DFT results

[DFT-PBEsol] oxygen impurity at the Σ5 (210)[001] symmetric tilt boundary in fcc rhodium, 1.24 solute atoms per nm² (remark: the same calculation in r2SCAN missed its lab check): segregation energy at the most favorable segregation site, referenced to the lowest-energy bulk Rh site (negative means segregation is favorable) = -1.65 eV
[PBEsol on rescaled r2SCAN geometries] tungsten (W) [No. 229], unsupported (100) film with a thickness of 0.63 nm, made, 4 atomic layers (remark: not checked against measurements): excess energy with respect to bulk at 0 K = 1.345 eV/atom, excess energy normalized by the nominal surface area at 0 K = 4.32 J/m2
[r2SCAN+rVV10//rev-vdW-DF2] Ti(NH3)I3 on the N/Ti-terminated (100) surface of TiN (remark: the same calculation in rev-vdW-DF2 missed its lab check): E_f (vs. Ti(s), HI(g), NH3(g), H2(g)) = -7.91 eV
[B2GP-PLYP-D3(BJ)//ωB97X-D3(BJ)] gas-phase dissociation Hf(MeCp)Me → HfMe + MeCp (remark: not checked against measurements): bond strength (BDE, 0 K) = 4.42 eV